RhPtIn (P63/mmc) by HSE06 → calculated electronic band gap 0.00 eV
Ca2Pd3ZnAl4 (P-4m2, #115) by r2SCAN → calculated electronic band gap 0.00 eV